Calculated properties

## bond-breaking step that turns adsorbed CH3CC into adsorbed CH2CC plus hydrogen adatom on Co/Si-terminated CoSi(100)
harmonic transition-state theory on optB88-vdW//rev-vdW-DF2 results
remark: the same calculation in rev-vdW-DF2 missed its lab check on barriers
log10 kf(200 °C) in s⁻¹: 1.7
log10 kf(300 °C) in s⁻¹: 3.5
log10 kf(400 °C) in s⁻¹: 4.8
log10 of the site-normalized backward rate constant in s⁻¹ at unit coverages, 300 °C: 9.1

## scission of surface-bound CHNH2 into surface-bound NH2 and CH on the Hf/N termination of HfN(100)
harmonic transition-state theory on rev-vdW-DF2 results
remark: this method missed its lab check on barriers; the program warned about an electronic state
log10 kf(200 °C) in s⁻¹: 4.2
log10 kf(300 °C) in s⁻¹: 5.8
log10 kf(400 °C) in s⁻¹: 6.9
log10 of the site-normalized backward rate constant in s⁻¹ at unit coverages, 300 °C: -0.1